{"compound": "fluorinated monoclinic HfO2(-111), with 18.3 F per nm², then modified (O replaced by 2 F: 2.3 per nm²)", "system": "recoil ejection of HfF from the surface, Hf at z_top − 2.01 Å (z_top = highest atom), HfF kicked as one unit along the outward normal, bonded to the surface via 4 Hf-F and 1 Hf-O, A = 1.31 nm², T = 0 K", "method": "PBEsol on r2SCAN geometries", "remark": "not checked against measurements", "single-point removal energy of neutral HfF with no geometry optimization [eV]": 20.26}
{"compound": "bare Si0.5Ge0.5(100), with buckled dimers (p(2×2))", "system": "recoil ejection of Si from the surface, kick along the outward normal to the Si atom, which has 3 Si-Ge and 1 Si-Si bonds to the surface and lies 1.55 Å below the highest atom, 1.22 nm² cell at 0 K", "method": "r2SCAN+rVV10 on r2SCAN geometries", "remark": "not checked against measurements", "neutral Si removal energy at frozen geometry [eV]": 7.58}